reaction Ti(N(CH3)2)3(Cp)* → Ti(N(CH3)2)2(Cp)* + N(CH3)2* on Si-terminated TiSi(210) (axes b < c < a)
functional: harmonic transition-state theory on r2SCAN+rVV10//rev-vdW-DF2
remark: the same calculation in rev-vdW-DF2 missed its lab check on barriers
log10 k_f(200 °C) in s⁻¹: 4.5
log10 k_f(300 °C) in s⁻¹: 5.8
log10 k_f(400 °C) in s⁻¹: 6.7
log10 of the site-normalized backward rate constant in s⁻¹ at unit coverages, 300 °C: -4.4
log10 of the reactive sticking probability at 300 °C: -3.0

H abstraction from adsorbed BH₂OC(CH₃)(CHC(CH₃)(O)), giving BHOC(CH₃)(CHC(CH₃)(O))* + H*, on Ru(10-11)
functional: harmonic transition-state theory on optB88-vdW//rev-vdW-DF2
remark: the same calculation in rev-vdW-DF2 missed its lab check on barriers; a lower, chelated state may have been missed; further bonds break past the saddle
log10 k_f(200 °C) in s⁻¹: 13.0
log10 k_f(300 °C) in s⁻¹: 13.0
log10 k_f(400 °C) in s⁻¹: 13.0

surface reaction SiH₃Cl(ads) → SiH₂Cl(ads) + H(ads) on Ni/Si-terminated NiSi(111) initially covered with PF₃ at 2.6 per nm², surface cell area 1.16 nm²
functional: harmonic transition-state theory on r2SCAN+rVV10//rev-vdW-DF2
remark: the same calculation in rev-vdW-DF2 missed its lab check on clean surfaces' barriers; an adsorbed state may be short-lived
log10 k_f(200 °C) in s⁻¹: 7.5
log10 k_f(300 °C) in s⁻¹: 8.3
log10 k_f(400 °C) in s⁻¹: 8.9

reaction vtms* → Si(CH3)3* + CH2CH* on Al/Cu-terminated θ-CuAl2(101), vtms: vinyltrimethylsilane, SiC5H12
functional: harmonic transition-state theory on RPBE//rev-vdW-DF2
remark: the surface itself rearranges; the reactant is unbound in this method, so this means little
log10 k_f(200 °C) in s⁻¹: -2.5
log10 k_f(300 °C) in s⁻¹: 0.0
log10 k_f(400 °C) in s⁻¹: 1.8

CH₃CH(CH₂)CH₃ ligand loss, Al(CH₃CH(CH₂)CH₃)2(C5H5)(ads) → Al(CH₃CH(CH₂)CH₃)(C5H5)(ads) + CH₃CH(CH₂)CH₃(ads), on the Al-terminated Ni₂Al₃(10-11) surface
functional: harmonic transition-state theory on RPBE//rev-vdW-DF2
remark: an adsorbate's ring lies on the surface, and has nearly left its metal
log10 k_f(200 °C) in s⁻¹: 7.6
log10 k_f(300 °C) in s⁻¹: 8.4
log10 k_f(400 °C) in s⁻¹: 9.0

SiCl₂N(CH₃)₂* dissociation to SiClN(CH₃)₂* + Cl* over Si-terminated HfSi(210) (lattice constants b < c < a)
functional: harmonic transition-state theory on r2SCAN+rVV10//rev-vdW-DF2
remark: the same calculation in rev-vdW-DF2 missed its lab check on barriers
log10 k_f(200 °C) in s⁻¹: 12.3
log10 k_f(300 °C) in s⁻¹: 12.4
log10 k_f(400 °C) in s⁻¹: 12.4
log10 of the site-normalized backward rate constant in s⁻¹ at unit coverages, 300 °C: 8.2

reaction Hf(CH3O)(MeCp)2(CH3)(NH2)* → Hf(CH3O)(MeCp)2(CH3)* + NH2* on Hf/N-terminated HfN(100)
functional: harmonic transition-state theory on r2SCAN+rVV10//rev-vdW-DF2
remark: the same calculation in rev-vdW-DF2 missed its lab check on barriers
log10 k_f(200 °C) in s⁻¹: -0.6
log10 k_f(300 °C) in s⁻¹: 1.7
log10 k_f(400 °C) in s⁻¹: 3.3
log10 of the site-normalized backward rate constant in s⁻¹ at unit coverages, 300 °C: -2.8

loss of one H atom from adsorbed Ir(CH₂CHCH₂)₃ to the Ir(111) surface, leaving Ir(CH₂CHCH₂)₂(CH₂CCH₂)* and H*, at a CO precoverage of 5.6 per nm², surface cell area 1.61 nm²
functional: harmonic transition-state theory on r2SCAN+rVV10//rev-vdW-DF2
remark: the same calculation in rev-vdW-DF2 missed its lab check on clean surfaces' barriers; the barrier may be too low, as DFT didn't follow the whole path; may be too fast, as any rise to the separated fragments isn't counted
log10 k_f(200 °C) in s⁻¹: 8.8
log10 k_f(300 °C) in s⁻¹: 9.6
log10 k_f(400 °C) in s⁻¹: 10.1

the reaction Ti(N(CH3)2)2Cl2* + SiH3* → Ti(N(CH3)2)2Cl* + SiH3Cl* on Si-terminated C49-TiSi2(021) (axes a < c < b)
functional: harmonic transition-state theory on rev-vdW-DF2
remark: this method missed its lab check on barriers
log10 of the forward rate constant in s⁻¹ at 200 °C, per site at unit coverages: 1.5
log10 of the forward rate constant in s⁻¹ at 300 °C, per site at unit coverages: 3.5
log10 of the forward rate constant in s⁻¹ at 400 °C, per site at unit coverages: 4.8
log10 of the site-normalized backward rate constant in s⁻¹ at unit coverages, 300 °C: 10.7

the reaction SiF3N(CH3)2* → SiF2N(CH3)2* + F* on Si-terminated ZrSi2(021) (axes c < a < b)
functional: harmonic transition-state theory on r2SCAN+rVV10//rev-vdW-DF2
remark: the same calculation in rev-vdW-DF2 missed its lab check on barriers
log10 k_f(200 °C) in s⁻¹: 8.0
log10 k_f(300 °C) in s⁻¹: 8.7
log10 k_f(400 °C) in s⁻¹: 9.2
log10 of the site-normalized backward rate constant in s⁻¹ at unit coverages, 300 °C: 1.8
log10 of the reactive sticking probability at 300 °C: -3.7

reaction Al(CH3CH(CH2)CH3)(iPr-amd)* → Al(iPr-amd)* + CH3CH(CH2)CH3* on Al/Cu-terminated η2-CuAl(001) (axes b < c < a), iPr-amd: N,N'-diisopropylacetamidinate
functional: harmonic transition-state theory on optB88-vdW//rev-vdW-DF2
remark: the same calculation in rev-vdW-DF2 missed its lab check on barriers
log10 k_f(200 °C) in s⁻¹: 5.8
log10 k_f(300 °C) in s⁻¹: 7.6
log10 k_f(400 °C) in s⁻¹: 8.8
log10 of the site-normalized backward rate constant in s⁻¹ at unit coverages, 300 °C: 10.1

Ir(CH₂CCH₂)* → Ir* + CH₂CCH₂* step on an IrSi(011) surface (b < a < c) terminated by Si and precovered with 16.5 Si atoms per nm², surface cell area 1.57 nm²
functional: harmonic transition-state theory on rev-vdW-DF2
remark: this method missed its lab check on clean surfaces' barriers; the surface itself rearranges; the barrier may be too low, as DFT didn't follow the whole path
log10 k_f(200 °C) in s⁻¹: 3.8
log10 k_f(300 °C) in s⁻¹: 5.6
log10 k_f(400 °C) in s⁻¹: 6.9
log10 of the site-normalized backward rate constant in s⁻¹ at unit coverages, 300 °C: -6.9

the reaction Ru(Cp)* + H* → Ru* + CpH* on Al/Ru-terminated RuAl(110)
functional: harmonic transition-state theory on RPBE//rev-vdW-DF2
remark: only an estimate, as no saddle converged
log10 of the forward rate constant in s⁻¹ at 200 °C, per site at unit coverages: -18.4
log10 of the forward rate constant in s⁻¹ at 300 °C, per site at unit coverages: -13.1
log10 of the forward rate constant in s⁻¹ at 400 °C, per site at unit coverages: -9.4
log10 of the site-normalized backward rate constant in s⁻¹ at unit coverages, 300 °C: 2.3

reaction Rh(EtCp)(cod)* → Rh(cyclo[C(CHCH3)CHCHCHCH])(cod)* + H* on Rh(211) precovered with 7.9 O per nm², 1.78 nm² cell, cod: 1,5-cyclooctadiene
functional: harmonic transition-state theory on optB88-vdW//rev-vdW-DF2
remark: the same calculation in rev-vdW-DF2 missed its lab check on clean surfaces' barriers; the barrier may be too high, as the path starts above the reactants' lowest state; the surface itself rearranges; the layer rearranges into a higher form than its reference, and a lower one may exist; may be too fast, as any rise to the separated fragments isn't counted
log10 k_f(200 °C) in s⁻¹: -2.3
log10 k_f(300 °C) in s⁻¹: 0.3
log10 k_f(400 °C) in s⁻¹: 2.2

dissociation of Mo(CH₂CHCHCH₂)₃* into Mo(CH₂CHCHCH₂)₂* and CH₂CHCHCH₂* on the Mo(110) surface precovered with CH₂CHCHCH₂ at 1.7 nm⁻², surface cell area 1.75 nm²
functional: harmonic transition-state theory on r2SCAN+rVV10//rev-vdW-DF2
remark: the same calculation in rev-vdW-DF2 missed its lab check on clean surfaces' barriers; the barrier may be far too high, as the path may not begin at the reactant's lowest pose; a lower path, on which other bonds change too, may exist; only an estimate, as no saddle converged; may be too fast, as any rise to the separated fragments isn't counted
log10 k_f(200 °C) in s⁻¹: -12.8
log10 k_f(300 °C) in s⁻¹: -8.1
log10 k_f(400 °C) in s⁻¹: -4.8

reaction AlH(CH3)2* → AlH(CH3)* + CH3* on Al/Sc-terminated Al3Sc(111) precovered with 2.5 (MeCp) per nm², surface cell area 2.03 nm²
functional: harmonic transition-state theory on optB88-vdW//rev-vdW-DF2
remark: the same calculation in rev-vdW-DF2 missed its lab check on clean surfaces' barriers; the surface itself rearranges; the layer rearranges into a higher form than its reference, and a lower one may exist; may include a further rebuilding of the surface
log10 k_f(200 °C) in s⁻¹: 6.8
log10 k_f(300 °C) in s⁻¹: 7.8
log10 k_f(400 °C) in s⁻¹: 8.5

H loss from SiH₃Cl* to give SiH₂Cl* and H* on the Si-terminated (112) facet of tetragonal-phase WSi₂ already carrying 8.0 Cl adatoms per nm², surface cell area 1.24 nm²
functional: harmonic transition-state theory on r2SCAN+rVV10//rev-vdW-DF2
remark: the same calculation in rev-vdW-DF2 missed its lab check on clean surfaces' barriers; the surface itself rearranges; the layer has a lower arrangement that the search missed; the layer rearranges into a higher form than its reference, and a lower one may exist; may include a further rebuilding of the surface
log10 k_f(200 °C) in s⁻¹: -5.0
log10 k_f(300 °C) in s⁻¹: -2.1
log10 k_f(400 °C) in s⁻¹: 0.0

dissociation of adsorbed TaF₅ into TaF₄* and F* on Si-terminated TaSi₂(10-12) bearing 3.9 N(CH₃)₂ per nm², surface cell area 1.53 nm²
functional: harmonic transition-state theory on r2SCAN+rVV10//rev-vdW-DF2
remark: the same calculation in rev-vdW-DF2 missed its lab check on clean surfaces' barriers; the layer rearranges into a higher form than its reference, and a lower one may exist; may be too fast, as any rise to the separated fragments isn't counted
log10 k_f(200 °C) in s⁻¹: 2.7
log10 k_f(300 °C) in s⁻¹: 4.0
log10 k_f(400 °C) in s⁻¹: 5.0
log₁₀ of the reaction probability per gas-surface collision at 300 °C, without blocking by the layer: -8.7

the reaction ZnF* + H* → Zn* + HF* on Pt(111)
functional: harmonic transition-state theory on rev-vdW-DF2
remark: this method missed its lab check on barriers; the path's real top is probably higher; only an estimate, as no saddle converged
log10 of the forward rate constant in s⁻¹ at 200 °C, per site at unit coverages: 6.3
log10 of the forward rate constant in s⁻¹ at 300 °C, per site at unit coverages: 7.9
log10 of the forward rate constant in s⁻¹ at 400 °C, per site at unit coverages: 8.8
log10 of the site-normalized backward rate constant in s⁻¹ at unit coverages, 300 °C: 13.0

iodine transfer from ScI₂* to the Sc/Si-terminated ScSi(010) surface (c < a < b axis convention) to give ScI* and I*
functional: harmonic transition-state theory on rev-vdW-DF2
remark: this method missed its lab check on barriers
log10 k_f(200 °C) in s⁻¹: 2.4
log10 k_f(300 °C) in s⁻¹: 4.1
log10 k_f(400 °C) in s⁻¹: 5.3
log10 of the site-normalized backward rate constant in s⁻¹ at unit coverages, 300 °C: 9.4

Si₃H₈* → SiH₃SiHSiH₃* + H* on the Ni-terminated (100) surface of δ-Ni₂Si (b < a < c setting) with 2.9 CH₂CHCH₂/nm² preadsorbed, surface cell area 1.05 nm²
functional: harmonic transition-state theory on rev-vdW-DF2
remark: this method missed its lab check on clean surfaces' barriers; the layer rearranges into a higher form than its reference, and a lower one may exist; an adsorbate has partly split; it may split as it lands
log10 k_f(200 °C) in s⁻¹: 11.0
log10 k_f(300 °C) in s⁻¹: 11.4
log10 k_f(400 °C) in s⁻¹: 11.7

Ni–ring bond cleavage on Al-terminated NiAl(100) (Ni(cyclo[CCHCHCHCH])* → Ni* + cyclo[CCHCHCHCH]*)
functional: harmonic transition-state theory on rev-vdW-DF2
remark: this method missed its lab check on barriers; the saddle has no imaginary mode on a rigid slab
log10 k_f(200 °C) in s⁻¹: 8.2
log10 k_f(300 °C) in s⁻¹: 9.1
log10 k_f(400 °C) in s⁻¹: 9.8
log10 of the site-normalized backward rate constant in s⁻¹ at unit coverages, 300 °C: 9.6

the reaction CH3NC(CH3)O* + O* → CH3C(O)NCH2* + OH* on Cu(111)
functional: harmonic transition-state theory on rev-vdW-DF2
remark: this method missed its lab check on barriers
log10 of the forward rate constant in s⁻¹ at 200 °C, per site at unit coverages: 2.9
log10 of the forward rate constant in s⁻¹ at 300 °C, per site at unit coverages: 4.6
log10 of the forward rate constant in s⁻¹ at 400 °C, per site at unit coverages: 5.7
log10 of the site-normalized backward rate constant in s⁻¹ at unit coverages, 300 °C: 6.2

the reaction Co(iPr-amd)2* → Co(CH3CH(CH3)NC(CH2)NCH(CH3)CH3)(iPr-amd)* + H* on Si-terminated CoSi2(111) precovered with 2.0 N(CH3)2 per nm², 1.49 nm² cell, iPr-amd: N,N'-diisopropylacetamidinate
functional: harmonic transition-state theory on RPBE//rev-vdW-DF2
remark: may be too fast, as any rise to the separated fragments isn't counted; may be bound too weakly, as this method favours another spin; the reactant is unbound in this method, so this means little
log10 k_f(200 °C) in s⁻¹: -9.9
log10 k_f(300 °C) in s⁻¹: -6.2
log10 k_f(400 °C) in s⁻¹: -3.5